DFT results

We ran DFT-r2SCAN on Ti3W3Au2 [R32] (remark: doubtful) and found that its phonon-limited resistivity at 300 K is 167 μΩ cm.
We ran PET-OMat-S (machine-learned potential) on MnIn2 [P4/mmm] and found that its bulk modulus is 135 GPa.
We ran AM05 on orthorhombic ZnMgS2 [Pna2_1] and found that its calculated band gap is 2.9 eV.
We ran r²SCAN-L on orthorhombic Pt2RuIrO8 [Immm] (remark: doubtful: the cells may be in different spin or electronic states, so their differences needn't come from the stated change) and found that its net moment is 0.1 μB/atom.
We ran DFT-HSE06 on Ga3PAs2 [I4/mmm] and found that its density of states within about 0.2 eV of the Fermi level is 0.433 states/eV per atom.
When monoclinic SnSi3 [C2/m] is calculated with HISS, the calculated band gap is 0.8 eV.
We ran DFT-r2SCAN on Ca4CdTe5 [I4/mmm] (remark: without LO-TO splitting) and found that its top optical phonon is 189 cm-1.
When rhombohedral AuCNS [R3m] is calculated with PET-OMAD-S (machine-learned potential), the lowest optical phonon at the zone centre (negative if imaginary) is -64.20 cm⁻¹.